Relaxed structures from a DFT study of the aqueous cleavage of the B-O bond of B(OH)2-OSi(OH)3 (a cluster model of borosilicate glass) by acid hydrolysis with H3O⁺; 4 further explicit waters

They can include metastable forms and fragments. Learned potentials proposed many of the starting structures.

The reactants' complex (1 B, 16 H, 11 O and 1 Si atoms, charge +1, singlet), relaxed in B3LYP-D4 in a continuum of water:
29
pbc="F F F"
O -0.088 -2.393 0.216
Si -1.158 -1.6 -0.706
O -0.436 -0.633 -1.812
O -2.158 -2.674 -1.425
O -2.199 -0.672 0.139
B -2.405 0.14 1.211
O -1.413 0.319 2.151
O -3.597 0.788 1.385
O -0.878 2.083 -1.561
O 2.232 -0.187 -1.638
O 1.467 2.056 -0.56
O 2.298 -1.306 0.811
O 1.23 1.016 1.785
H 0.795 -2.008 0.459
H 0.551 -0.552 -1.839
H -1.769 -3.346 -2.005
H -1.694 0.878 2.893
H -4.241 0.595 0.687
H -1.579 2.266 -0.915
H -0.909 1.109 -1.717
H 1.495 1.529 2.565
H 2.486 -0.7 -0.83
H 2.925 -0.321 -2.303
H 1.862 1.265 -1.059
H 0.505 2.156 -0.929
H 2.067 -0.498 1.328
H 2.948 -1.801 1.333
H 1.377 1.731 0.406
H 0.286 0.762 1.927

The products' complex (1 B, 16 H, 11 O and 1 Si atoms, charge +1, singlet), relaxed in B3LYP-D4 in a continuum of water:
29
pbc="F F F"
O -1.371 0.245 -1.671
Si -2.118 -0.615 -0.492
O -2.407 0.25 0.843
O -3.605 -1.091 -0.977
O -1.162 -1.894 -0.072
B 2.019 -0.538 -1.292
O 2.825 -1.605 -1.018
O 1.132 -0.606 -2.344
O 0.451 -1.923 2.131
O 2.072 0.6 -0.527
O 0.137 2.453 -0.899
O 1.444 0.392 2.027
O -0.522 2.022 1.682
H -0.503 -0.092 -2.004
H -1.74 0.887 1.198
H -3.696 -1.582 -1.807
H 3.423 -1.459 -0.269
H 1.168 -1.444 -2.83
H -0.172 -1.968 1.364
H -0.843 -2.505 -0.755
H -0.09 -2.083 2.921
H 1.427 1.314 -0.778
H 1.818 0.442 1.094
H -0.555 1.881 -1.297
H 0.194 3.249 -1.45
H 0.672 1.059 2.015
H 1.025 -0.563 2.117
H -0.735 2.753 2.283
H -0.288 2.419 0.805

An intermediate (1 B, 16 H, 11 O and 1 Si atoms, charge +1, singlet), relaxed in B3LYP-D4 in a continuum of water:
29
pbc="F F F"
O 1.398 1.291 -0.537
Si 1.691 -0.3 -0.263
O 3.109 -0.364 0.552
O 1.785 -1.027 -1.739
O 0.537 -1.046 0.552
B -0.838 -1.433 0.707
O -1.044 -2.831 0.9
O -1.449 -0.655 1.782
O -0.542 -2.199 -2.668
O -1.291 1.597 -1.102
O 1.051 2.672 1.828
O -1.421 1.825 1.492
O -1.638 -1.036 -0.621
H 1.377 1.872 0.26
H 3.394 -1.211 0.928
H 2.44 -0.712 -2.381
H -0.486 -3.363 0.315
H -2.331 -0.981 2.019
H -0.511 -3.167 -2.613
H -1.672 2.122 -1.823
H 0.371 -1.893 -2.462
H -0.31 1.651 -1.176
H -1.488 1.896 0.488
H 1.163 3.635 1.876
H 1.55 2.313 2.581
H -0.5 2.165 1.721
H -1.437 0.782 1.671
H -1.298 -1.538 -1.437
H -1.61 -0.066 -0.849

An intermediate (1 B, 16 H, 11 O and 1 Si atoms, charge +1, singlet), relaxed in B3LYP-D4 in a continuum of water:
29
pbc="F F F"
O -0.246 -1.973 -0.967
Si 0.097 -0.486 -1.511
O 1.635 -0.038 -1.279
O -0.163 -0.357 -3.115
O -0.959 0.58 -0.76
B -1.322 0.912 0.88
O -1.061 -0.329 1.564
O -2.659 1.376 0.833
O 1.261 -1.07 2.225
O 2.154 1.081 1.13
O 1.664 -3.117 0.636
O -1.881 2.529 -2.178
O -0.387 1.897 1.311
H 0.423 -2.451 -0.422
H 1.914 0.395 -0.434
H -0.919 -0.813 -3.515
H -1.667 -1.045 1.325
H -3.283 0.698 0.538
H 0.28 -0.813 1.989
H 1.489 -1.874 1.657
H 1.794 -0.28 1.874
H 2.87 1.675 1.401
H 1.29 1.564 1.245
H 2.543 -3.183 0.228
H 1.491 -3.989 1.029
H -2.849 2.485 -2.246
H -1.324 1.338 -1.339
H -1.565 2.504 -3.096
H -0.62 2.783 0.998

An intermediate (1 B, 16 H, 11 O and 1 Si atoms, charge +1, singlet), relaxed in B3LYP-D4 in a continuum of water:
29
pbc="F F F"
O -1.678 0.125 -1.932
Si -1.837 -0.729 -0.553
O -2.41 0.138 0.678
O -2.836 -2.005 -0.659
O -0.271 -1.255 -0.191
B 1.075 -1.023 -0.949
O 2.035 -1.967 -0.519
O 0.716 -0.96 -2.328
O 0.167 -1.746 2.178
O 1.604 0.335 -0.476
O 0.094 2.365 -1.179
O 1.379 0.668 2.095
O -0.788 2.154 1.432
H -0.876 -0.137 -2.446
H -1.874 0.909 1.007
H -2.745 -2.629 -1.396
H 1.811 -2.863 -0.806
H 1.479 -0.852 -2.914
H 0.697 -0.934 2.38
H -0.086 -1.546 0.843
H 0.767 -2.499 2.301
H 1.091 1.132 -0.822
H 1.644 0.442 0.534
H -0.643 1.984 -1.692
H 0.438 3.106 -1.702
H 2.073 1.083 2.63
H 0.626 1.31 2.045
H -1.16 2.923 1.891
H -0.49 2.474 0.55
